Computed values

Fe10CoPt [P-1]
functional: EAM (force field)
volume: 11.5 Å³ per atom

monoclinic Sn3In2Se3Te3 [C2/m]
functional: DFT-PBEsol
density of states within about 0.4 eV of the Fermi level: 0.365 states/eV per atom

orthorhombic Mo2TiCrN4 [Imma]
functional: DFT-r2SCAN
remark: doubtful
density: 7.417 g/cm³
mean distance to the nearest neighbour: 2.104 Å
lattice constant a: 5.975 Å
lattice constant b: 6.119 Å
lattice constant c: 8.520 Å
mean distance from the Mo site to its 6 nearest neighbours: 2.185 Å

rhombohedral MoSbF6 [R-3]
functional: DFT-HSE06
largest spin moment on one atom: 2.627 μB
median energy of the optical transitions: 10.01 eV

K2SeCl2Br4 [I4/m]
functional: TM
remark: doubtful
hole mass (harmonic mean over directions): 1.295 m_e

orthorhombic MoCu3S4 [Ima2]
functional: PBEsol+DMFT
calculated band gap: 0.00 eV

monoclinic Sc2TaNbO8 [P2]
functional: DFT-r2SCAN
volume: 11.7 Å³ per atom

ZrNbMn4 [F-43m], spins parallel
functional: GAM
net moment: 0.93 μB per atom

orthorhombic Pt5Cu [Amm2]
functional: DFT-PBEsol
volume: 14.6 Å³ per atom

Pd2Cu13 [P-1], +3% biaxial strain in the (001) plane
functional: HISS
calculated band gap: 0.00 eV

tetragonal GdCuOSe [P4/nmm]
functional: DFT-HSE06
largest spin moment on one atom: 6.849 μB

Mn5C3 [I4/mcm]
functional: DFT-r2SCAN
remark: doubtful: a missing or small moment may come from starting with too little spin, or none
density: 7.974 g/cm³
mean distance to the nearest neighbour: 1.933 Å
lattice constant a: 4.877 Å
lattice constant c: 10.88 Å
mean distance from the C site to its first shell of neighbours: 2.098 Å

Rb2LaBiTe4 [P2/m], at 1 GPa
functional: DFT-r2SCAN
bulk modulus: 32 GPa

cubic MgPtNiIn [F-43m], +2% uniaxial strain along [111], other dimensions held
functional: PET-OMAD-S (machine-learned potential)
energy relative to the unstrained cell: 4.078 meV/atom
uniaxial stress, positive in tension: 4.086 GPa

tetragonal LiGaGeO4 [I-4]
functional: DFT-r2SCAN
mean electron mass: 0.43 electron masses

rhombohedral Mg3V2S8 [R-3m]
functional: DFT-HSE06
calculated band gap: 1.41 eV

triclinic GaSeS [P1]
functional: rev-vdW-DF2
energy of formation: -0.50 eV per atom

tetragonal CrCu2ZnN [P4/mmm], -3% biaxial strain in the (001) plane
functional: PBEsol+SOC
density of states within about 0.2 eV of the Fermi level: 0.503 states/eV per atom
largest spin moment on one atom: 1.270 μB
largest orbital moment on one atom, in size: 0.008 μB

tetragonal Nb3ZnIn2 [P4/mmm]
functional: DFT-PBEsol
density: 8.943 g/cm³
mean distance to the nearest neighbour: 2.838 Å
lattice constant a: 2.903 Å
lattice constant c: 12.64 Å
mean distance from the Nb site to its 12 nearest neighbours: 2.930 Å

cubic silicon ditelluride (SiTe2) [Pa-3]
functional: r2SCAN+rVV10
density: 6.088 g/cm³
mean distance to the nearest neighbour: 2.775 Å
lattice constant a: 6.761 Å
shortest distance from Si to another atom: 2.775 Å
experiment: SiTe2 (phase not stated): density 4.39 g/cm³

orthorhombic Mn5Pt [Cmmm]
functional: DFT-r2SCAN
transverse speed of sound in a polycrystal: 2.684 km/s
elastic Debye temperature: 362.2 K

rhombohedral CsIH6 [R-3m]
functional: PET-MAD-S 1.6 (machine-learned potential)
volume: 19.3 Å³ per atom

rock-salt GaAs [Fm-3m]
functional: DFT-PBEsol
energy of formation: -0.04 eV per atom
experiment: GaAs (F-43m): formation enthalpy -71 kJ/mol (298 K)

orthorhombic CdCu2O3 [Cmmm]
functional: BLYP
calculated band gap: 0.00 eV